DFT results

Compound  System  Method  Remark  Zinc-67 quadrupolar coupling C_Q [MHz]
low-density amorphous InGaZnO₄ (5.53 g/cm³)  Zn atom (bonded to 4 O at 1.91 to 2.09 Å), melt-quench model no. 8, without defects  LAK on r²SCAN geometries  such values missed their lab check; a learned potential made the glass  20.5